Calculated properties

gas-phase ion-pair formation e⁻ + BCl(OEt) → BCl⁻ + OEt⁺ (rearranged) + e⁻
functional: PBE0-D3(BJ)//ωB97X-D3(BJ)
remark: not checked against measurements
thermochemical threshold E_th(0 K): 10.55 eV

gas-phase ion-pair formation e⁻ + ReO2(NMe2) → ReO2⁻ + NMe2⁺ + e⁻
functional: ωB97M-V//ωB97X-D3(BJ)
remark: not checked against measurements; unsure, as CCSD(T) disagrees; a ground state's spin is unsure; the ion is taken intact, though it has a lower isomer
thermochemical threshold E_th(0 K): 10.66 eV

gas-phase DEA reaction PbOCl2 + e⁻ → PbOCl⁻ + Cl
functional: r2SCAN-D4//ωB97X-D3(BJ)
remark: not checked against measurements
thermochemical threshold E_th(0 K): -1.29 eV

gas-phase dissociative electron attachment e⁻ + Ta(NtBu)(NEt2)2 → Ta(NtBu)(NEt2)⁻ + NEt2
functional: B2GP-PLYP-D3(BJ)//ωB97X-D3(BJ)
remark: not checked against measurements
thermochemical threshold E_th(0 K): 3.50 eV

gas-phase dissociative attachment (e + Ge(SH)3 → SH⁻ + Ge(SH)2)
functional: ωB97M-V//ωB97X-D3(BJ)
remark: not checked against measurements
thermochemical threshold E_th(0 K): -0.98 eV

gas-phase dissociative ionization e⁻ + Se(SiMe3)F → SeF⁺ + SiMe3 + 2 e⁻
functional: ωB97M-V//ωB97X-D3(BJ)
remark: not checked against measurements
thermochemical threshold E_th(0 K): 13.19 eV

gas-phase dissociative electron attachment e⁻ + Mo(EtCp)(CO) → Mo(CO) + EtCp⁻
functional: PBE0-D3(BJ)//ωB97X-D3(BJ)
remark: not checked against measurements
thermochemical threshold E_th(0 K): 2.37 eV

gas-phase dissociative ionization e⁻ + SiCl(NMe2) → Si(NMe2)⁺ + Cl + 2 e⁻
functional: r2SCAN-D4//ωB97X-D3(BJ)
remark: not checked against measurements
thermochemical threshold E_th(0 K): 11.04 eV

gas-phase DEA channel TeH(CF3) + e⁻ → TeH⁻ + CF3
functional: CCSD(T)//ωB97X-D3(BJ)
remark: not checked against measurements
thermochemical threshold E_th(0 K): 0.15 eV

dissociative electron capture by IO to give O + I⁻ in the gas phase
functional: r2SCAN-D4//ωB97X-D3(BJ)
remark: not checked against measurements
thermochemical threshold E_th(0 K): -0.52 eV

gas-phase DEA channel GeCl2(NH2)2 + e⁻ → GeCl2(NH2)⁻ + NH2
functional: CCSD(T)//ωB97X-D3(BJ)
remark: not checked against measurements
thermochemical threshold E_th(0 K): 0.60 eV

the gas-phase dissociative electron attachment e⁻ + SnFBr → SnBr⁻ + F
functional: CCSD(T)//ωB97X-D3(BJ)
remark: not checked against measurements
thermochemical threshold E_th(0 K): 3.62 eV

the gas-phase dissociative electron attachment e⁻ + SiHFClI → SiFClI⁻ + H
functional: ωB97M-V//ωB97X-D3(BJ)
remark: not checked against measurements
thermochemical threshold E_th(0 K): 0.78 eV

gas-phase ion-pair formation e⁻ + Et2S → CH3CH2S⁻ + C2H5⁺ + e⁻, parent molecule: diethyl sulfide
functional: B2GP-PLYP-D3(BJ)//ωB97X-D3(BJ)
remark: not checked against measurements
thermochemical threshold E_th(0 K): 9.22 eV

gas-phase dissociative electron attachment e⁻ + IrCp(CO)(OH2) → IrCp(CO)⁻ + H2O
functional: ωB97M-V//ωB97X-D3(BJ)
remark: not checked against measurements
thermochemical threshold E_th(0 K): -0.69 eV

gas-phase reaction of Ru(O2CH) with a free electron to produce Ru and the O2CH⁻ anion
functional: PBE0-D3(BJ)//ωB97X-D3(BJ)
remark: not checked against measurements; an atom's spin-orbit lowering may be too small
thermochemical threshold E_th(0 K): 0.22 eV